## AlGa3P3Sb(11-20) surface (#160), film 6.0 angstroms in thickness
sX-LDA results
E_vac − E_CBM: 5.0 eV